## Pb5C3Ge2 in R3m
rSCAN results
remark: doubtful: it includes the strain energy of another functional's geometry
formation energy: 1.08 eV per atom

## ordered In1.5Al0.5O3 in R3
PBEsol results
remark: doubtful: it includes the strain energy of another functional's geometry
formation energy: -1.98 eV per atom